We ran PBE+D3(BJ) on a Bi-on-Pt substitution (Bi$_{Pt}$) (next to 6 Se) in PtSSe (P3m1) (1 out of 8) (remark: doubtful: the moment doesn't fit the electron count, so bands are partly filled on this k-mesh) and found that its total spin moment m$_{s}$ of the cell is 0.529 μB and its maximum site-projected spin moment is 0.034 μB.
We ran PBE on a neutral F-site vacancy (v$_{F}$) in rutile-type VF$_{2}$ (cell size N$_{atoms}$ = 24) and found that its total spin moment m$_{s}$ of the cell is 24.97 μB and its maximum site-projected spin moment is 2.806 μB.